With HSE, we obtain for La on Zr's site next to Sc on Zr's site in monoclinic ZrO2 (P21/c) (charge -1, spin 1/2, about C1 symmetry, nucleus: Zr with 7 O at 2.02 to 2.37 Å, 2.09 Å from the atom with the most spin) (remark: this charge is never the stable one; the isotropic part lacks core polarization) an axial hyperfine parameter b of ⁹¹Zr (defined by A∥ = a + 2b) of -0.65 MHz. Calculations on Pt on Hf's site in HfZrO4 (Pc) (polar orthorhombic phase, Hf and Zr in alternate (001) planes, charge +1, spin 1/2, about C1 symmetry, nucleus: Zr with 7 O at 2.01 to 2.38 Å, 2.38 Å from the atom with the most spin) with r2SCAN on HSE06 geometries (remark: hardly checked against measurements for such a metal; the isotropic part lacks core polarization; in a test radical the isotropic part was over 25% off the all-electron value) yield an axial hyperfine parameter b of ⁹¹Zr (defined by A∥ = a + 2b) of 0.27 MHz.